Computed values

| formula | case | functional | remark | saddle-point energy with respect to the gaseous reactant [eV] |
|---|---|---|---|---|
| Mo(CH₂CHCHCH₂)₃* → Mo(CH₂CHCHCH₂)₂(CH₂CHCCH₂)* + H* on Mo(110) already carrying 9.1 × 10¹⁴ CO/cm² | periodic surface cell of 1.75 square nanometres | r²SCAN+rVV10//rev-vdW-DF2 | the same calculation in rev-vdW-DF2 missed its lab check on clean surfaces' barriers; any barrier to entering the layer is left out | -0.30 |